Computed values

Formula & Symmetry & System & Theory & Remark & Result \\
\hline
polar orthorhombic (Pca21) HfO2 with Y on 6.25% of the cation sites and compensating vacancies on 1.56% of the O sites & - & (001) film at 0% biaxial strain, one quasi-random Hf30Y2O63 cell, uniform polarization reversal with oxygen crossing the cation planes, through Pbcm & r2SCAN+rVV10 & - & average anion displacement relative to the cations 0.705 Å; effective charge of an anion over its travel -2.03 e \\
a-SiO$_{2}$-coated a-InGaZnO$_{4}$ (model structure 2) & - & Si atom (bonded to 4 O at 1.60 to 1.64 Å; 2.8 Å from the defect's centre; 3.6 Å into the amorphous SiO2 from the interface) at an O vacancy (charge 0; 2.9 Å into the amorphous SiO2 from the interface) in a stack & HSE06 ΔSCF & atoms' shifts narrowly missed their lab check; one small model of the interface; includes a wider rearrangement of the stack; atoms move off their sites; the carrier is trapped on other atoms nearby; the frozen core made Si's shifts 12% too large in test molecules & Si 2p core-level shift relative to the same atom in the defect-free structure -0.12 eV \\
Zn$_{4}$SeS$_{3}$ & P-43m, cubic & As atom occupying a S lattice site, an ordered alloy & DD-RSH-CAM & this method missed its lab check on levels & ZPL (e⁻ capture at q = 0) 2.27 eV; d$_{FC}$ (electron capture, initial charge state 0) 0.56 eV; avg. phonon energy (e⁻ capture at q = 0) 25 meV; S (Huang–Rhys, lower bound) for e⁻ capture at q = 0 22.3; classical NMP barrier (e⁻ capture, initial charge state 0) 1.31 eV; peak photon energy emitted if electron capture by the 0 charge state is radiative 1.71 eV \\
the reaction (CH3)2NNH2* → N(CH3)2* + NH2* on Mo(110) precovered with 1.1 PhMe per nm² & - & 1.75 nm² cell & r2SCAN+rVV10//rev-vdW-DF2 & the same calculation in rev-vdW-DF2 missed its lab check on clean surfaces' barriers; any barrier to entering the layer is left out & transition-state energy referenced to the vapour-phase reactant -1.28 eV \\
GaN (P63mc) with Pb on 6.25% of the Ga sites (2.7×10²¹ cm⁻³) & - & periodic array of neutral dopants, at the undoped r2SCAN lattice, no spin-orbit coupling & LAK on r2SCAN geometries & not checked against measurements; its carriers are neither clearly free nor bound & calculated mean position of the majority-spin Pb s level in the band gap with respect to the valence band top 2.43 eV; calculated onset of the majority-spin Pb s-derived gap state above the VBM 2.23 eV; calculated upper edge of the majority-spin Pb s in-gap level relative to the VBM 2.64 eV; electron filling of the spin-majority Pb s-derived gap level 93 %; Pb-projected weight of the majority-spin Pb s level within the bandgap 33 % \\
Ta atom inserted into amorphous Al$_{2}$O$_{3}$ & - & charge 0, mean over cells & PBEsol on r2SCAN geometries & not checked against measurements; a learned potential made the glass; a lower path may be missing & energy barrier to migrate 10 Å from the most stable site 4.50 eV \\
the reaction HF* → F* + H* on Al-terminated Ni2Al3(10-11) & - & - & rev-vdW-DF2 & not checked against measurements & reaction energy for separately adsorbed reactants and products -2.16 eV \\
inward F transport at the tetragonal MoSi$_{2}$(110) surface terminated by both Mo and Si & - & the most weakly bound atom of an adsorbed layer of 9.3 F atoms/nm² (5 per cell), with the others left on the surface, from its most stable site on the surface to that 2.15 to 4.3 Å deep & r2SCAN+rVV10 on rescaled rev-vdW-DF2 geometries & not checked against measurements; metastable, as a structure with a displaced host atom lies lower; a lower route may have been missed; the saddle leads to a state with another adatom moved; not the effective barrier, as the route passes a lower minimum that would trap the atom & transition-state energy relative to the initial state, excluding zero-point energy 4.90 eV \\
rearranged form of bare C54-TiSi2(001), after adsorbing 7.7 O per nm² & - & removal of one surface atom as TiO2(g), 1.57 nm² cell & r2SCAN+rVV10 & not checked against measurements; a rebuilt layer, which a real surface needn't reach; an upper bound & removal energy at the easiest site found, with any ligands taken from the surface 7.36 eV \\
the reaction CH3CNC(CH)CH2* → CH2C(CH)N* + CH3C* on Al/Cu-terminated θ-CuAl2(101) & - & - & rev-vdW-DF2 & this method missed its lab check; the surface itself rearranges & activation barrier relative to the adsorbed reactant 0.85 eV \\
Re ad-cluster of 4 atoms on Al(111) & - & lowest form found, including any reaction with the surface & r2SCAN+rVV10 & this method missed its lab check; includes a reaction with the surface; rests on an intact structure that is metastable against reacting with the surface & detachment energy of one atom to an isolated adatom 7.07 eV \\
gaseous Ni(allyl)2 & - & name: bis(allyl)nickel & CCSD(T)//ωB97X-D3(BJ) & not checked against measurements & IE_v 7.68 eV; first adiabatic ionization energy 7.62 eV; adiabatic electron affinity E$_{ea}$ -0.18 eV; E(neutral) − E(anion) at the anion's equilibrium geometry 0.84 eV \\
amorphous In-Ga-Zn-O (In:Ga:Zn = 10:1:1) & - & In atom (with a share of the trapped electrons; neighbours O at 2.07, 2.13 and 2.13 Å; H at 2.34 Å; nearest metal In at 2.97 Å; 1.66 Å from the defect) at an O vacancy with one H 3.6 Å away (charge -1; as H on metal; the missing O was bonded to 3 In and 1 Zn; the metals nearest to the vacant site are In at 1.7 Å, In at 2.0 Å, In at 2.3 Å, In at 3.5 Å and In at 3.9 Å) & LAK on r2SCAN geometries & such values missed their lab check, which had only other elements; a learned potential made the glass; it may ionize in a larger cell; metals trap two of the electrons, and in HSE06 such forms are almost never as stable as charge +1; the sign means little, as η is near 1 & C_Q(¹¹⁵In) 202 MHz; asymmetry η$_{Q}$ of the quadrupole coupling tensor 0.91 \\
substitutional La on an Al site near the amorphous Al$_{2}$O$_{3}$/amorphous InGa$_{3}$Zn$_{2}$O$_{8}$ interface & - & 0.4 Å into the amorphous InGa3Zn2O8 from interface 1, at a site bonded to 5 O & HSE06 & one site in one model; includes a wider rearrangement of the stack; involves a charge at which the stack's own anions bond to each other; not converged with the cell's size; includes rebonding & configuration-coordinate difference ΔQ between the +2 and 0 charge states 24.0 amu^½ Å \\
cleavage of the Ge–Se bond by HBr in water for the GeH$_{2}$(OH)-SeGeH$_{3}$ cluster model of GeSe & - & 3 further explicit waters, etchant at 1 mol/L, its parts already together, direct path with no adduct & LC-ωPBE-D3(BJ)/SMD//B3LYP-D4 & this method missed its lab check; the vibrations don't confirm a saddle & Gibbs energy of activation at 25 °C taken as the largest increase from the reactants or any preceding minimum 66.7 kJ mol⁻¹; log10(k$_{Eyring}$/s⁻¹) per bond at 25 °C with 1 mol/L pre-associated etchant 1.1 \\
missing N atom near the interface of a SiO$_{2}$ film on GaN(1-100) & - & 4.4 Å into the GaN from interface 1, at a site bonded to 4 Ga & HISS & one site in one model; the same calculation in HSE06 missed its lab check & effective correlation energy U_eff at charge state +2 -0.02 eV; effective correlation energy U_eff at charge state +1 2.67 eV; effective correlation energy U_eff at charge state 0 0.15 eV \\